Calculated properties

With DFT-PBEsol, we obtain for Zn$_{4}$Pb$_{3}$CdSe$_{8}$ (P3m1) an enthalpy of formation of -0.5 eV per atom. Calculations on AlPtCoTa (F$\bar{4}$3m) with MACE-MPA-0 (machine-learned potential) yield an enthalpy of formation of -0.5 eV per atom. Calculations on AlIn$_{3}$N$_{2}$As$_{2}$ (Cm) with vdW-DF-cx (remark: doubtful: it includes the strain energy of another functional's geometry) yield an enthalpy of formation of -0.2 eV per atom. With AM05, we obtain for Ta3Sn (Pm-3n) an enthalpy of formation of -0.1 eV per atom. With PET-MAD-S 1.6 (machine-learned potential), we obtain for Ba2IrCuZn4 (Amm2) an enthalpy of formation of -0.3 eV per atom. Calculations on TlHf$_{2}$C MAX phase with DFT (LDA) (remark: doubtful: it includes the strain energy of another functional's geometry) yield an enthalpy of formation of -0.7 eV per atom. Calculations on CsK2Au3C6 (C2/m) with hybrid DFT (HSE06) yield an enthalpy of formation of 0.2 eV per atom. Calculations on GaLiC (P6$_{3}$/mmc) with DFT (r2SCAN) yield an enthalpy of formation of 0.2 eV per atom. Calculations on Sn$_{2}$Ir$_{2}$Mg (P4/nmm) with DFT-PBEsol yield an enthalpy of formation of -0.1 eV per atom. Calculations on Zr$_{2}$Si (P4/nmm) with TM yield an enthalpy of formation of -0.8 eV per atom. Experiment gives Zr2Si (I4/mcm) a formation enthalpy of -210 kJ/mol (298 K). Calculations on SnAu$_{2}$MgS$_{4}$ (I$\bar{4}$2m) with DFT-PBEsol yield an enthalpy of formation of -0.4 eV per atom. Calculations on CsRbRuCl4Br2 (I-4m2) with PET-OMat-S (machine-learned potential) yield an enthalpy of formation of -1.3 eV per atom. With MS-B86bl, we obtain for ZnCaPH (P6$_{3}$mc) an enthalpy of formation of -0.7 eV per atom. Calculations on IrZrLiSi (F$\bar{4}$3m) with TPSS yield an enthalpy of formation of -0.8 eV per atom. With DFT (r2SCAN), we obtain for AlCo$_{2}$ (P6$_{3}$/mmc) an enthalpy of formation of -0.1 eV per atom. With DFT-PBEsol, we obtain for NiCo$_{4}$RhCu$_{2}$ (P4/mmm) an enthalpy of formation of 0.1 eV per atom.